compound & symmetry & case & theory & E$_{ZPL}$ (electron capture, initial charge +2) [eV] & d$_{FC}$ (electron capture, initial charge state +2) [eV] & mean energy of the phonons coupled to electron capture by a center of charge +2 [meV] & lower bound to the Huang-Rhys S factor for electron capture at a centre in charge state +2 & classical electron capture barrier for charge state +2 [eV] & free-to-bound emission linewidth at 300 K (electron capture in charge state +2) [eV] \\
\hline
cubic ordered ZnSe$_{0.25}$S$_{0.75}$ & P$\bar{4}$3m, cubic & Nb$_{\mathrm{Zn}}$, ordered phase of the alloy & r2SCAN with HSE06 band edges & 2.28 & 0.30 & 31 & 9.5 & 3.26 & 0.31 \\